Compound & Symmetry & System & Theory & Remark & Result \\
\hline
Mg$_2$SiO$_4$ (dimagnesium silicate) & Fd$\bar{3}$m, No. 227 & (100) facet & DFT-r2SCAN & - & VBM depth below vacuum 7.74 eV \\
AgCuCdSiTe$_4$ & I$\bar{4}$, No. 82 & - & DFT-r2SCAN & - & mass per unit volume 5.74 g/cm3; energy relative to competing phases 5 meV/atom; cohesive energy E$_c$ 2.93 eV/atom \\
LiGaTeS & I212121 & - & Boltzmann equation in r2SCAN & - & ratio of coherence conductivity κ$_c$ to total lattice thermal conductivity κ$_L$ at room temperature (BTE with the r2SCAN functional) 1.75 %; κ$_L$,max/κ$_L$,min at room temperature (r2SCAN, BTE) 1.30; worst-direction phonon thermal conductivity k$_{ph}$ at room temperature (Boltzmann transport, r2SCAN) 4.52 W/m·K; mean fractional phonon linewidth at room temperature from r²SCAN Boltzmann transport calculations 1.45 %; average κ$_L$ at room temperature (BTE, r2SCAN) 5.09 W/m·K \\
CoN & F-43m & (110) surface, no spin & DFT-PBEsol & - & WF 5.17 eV \\
AgMg$_2$InSe$_4$ & Cm, No. 8 & - & r2SCAN+rVV10 & - & modulus of rigidity 14 GPa; tensile modulus 38 GPa \\
Ti$_2$SnO$_6$ & P4$_2$/mnm, No. 136 & - & DFT-r2SCAN & - & heat of formation -2.80 eV/atom \\
KAuO$_2$ (potassium aurate(III)) & Pmmm, No. 47 & - & HSE06 with spin-orbit coupling & - & SOC-included electronic gap at the HSE06 level 2.93 eV; HSE06 topologically non-trivial gap 0.00 eV \\
LiMg3Ga3 & Cmcm & - & DFT-r2SCAN & - & heat of formation -0.17 eV/atom \\
PbMn$_2$O$_6$ & P$\bar{3}$1m, No. 162 & temperature: 300, mass of: Pb, mass: 55.0 & Boltzmann equation in r2SCAN+U, with Pb's mass set to 55 & without scattering by spins & κ$_{ph}$ along b (300 K, Peierls–Boltzmann equation, r²SCAN+U, mass substitution on one element) 25.88 W/m·K; lattice thermal conductivity along the c axis at room temperature (BTE, r2SCAN+U, one element's mass altered) 18.89 W/m·K \\
Mg$_3$FeGe$_2$O$_8$ & Pmc2$_1$, No. 26 & - & r2SCAN+U & - & modulus of rigidity 63 GPa; tensile modulus 163 GPa \\
TiTa2Mo & F-43m & - & r2SCAN+rVV10 & - & volume 16.8 Å³/atom \\
NdAgO2 & R-3m & - & DFT-HSE06 & 4f levels left out & calculated minimum direct band gap 4.22 eV \\